DFT results

| Crystal | Space group | System | Theory | Remark | Result |
|---|---|---|---|---|---|
| InGaZnO4 | R3m | - | PBEsol | - | cell length a 3.315 Å; unit-cell parameter c 25.75 Å |
| ScGa3Al3N7 | R3m | Si substituting for Ga (site 1 of 3), 16.7% Si | r²SCAN | - | cell length a 2.936 Å; unit-cell parameter c 50.98 Å; mean dopant-site bond length (CN = 6) 1.983 Å; relative change in volume per atom -1.317 % |
| HfCu4Al | F-43m | Au substituting for Cu, 1 in 16 | mBEEF | - | DOS within ~0.4 eV of E_F 0.425 states/eV per atom |
| Cs4RuO4 | I4/m | (001) surface plane, film thickness 8.8 Å | r2SCAN+D3(BJ)-ATM | not the ground state | E_surf 0.33 J m⁻² |
| ScNi2 | Fd-3m | point defect Nb_Sc, 1/8 substitution | PBEsol | - | DOS within ~0.4 eV of E_F 0.865 states/eV per atom |
| Pb4S3Se | Fmm2 | - | PBEsol | - | cell length a 8.444 Å; unit-cell edge length b 11.87 Å; unit-cell parameter c 8.445 Å |
| Cd2SnGeAs4 | I-42m | (100) surface plane, film thickness 8.8 Å | HSE06 | - | calculated direct band gap 0.338 eV |
| LaNi4B | P-31m | point defect P_B, 1/6 substitution | HSE06 | - | DOS within ~0.4 eV of E_F 0.366 states/eV per atom |